Computed values

| crystal | space group | case | method | remark | substitution energy [eV] |
|---|---|---|---|---|---|
| ordered Mg0.5Zn0.5SnAs2 | #82 | point defect Ga_Mg, 1 out of 5 | PET-OMat-S (machine-learned potential) | - | 0.44 |
| MgO4Se | #82 | point defect Nb_Se, 1 out of 8 | r²SCAN+rVV10 | doubtful: it includes the strain energy of another functional's geometry | -4.12 |
| ordered Sn0.25Si0.25Ge0.5 | #115 | point defect Pb_Si (site 1 of 2), 1 out of 8 | vdW-DF3-opt2 | doubtful: it includes the strain energy of another functional's geometry | 0.60 |
| B2 AlPd | #221 | point defect Pt_Pd, 1 out of 16 | DFT-LDA | doubtful: it includes the strain energy of another functional's geometry | -0.22 |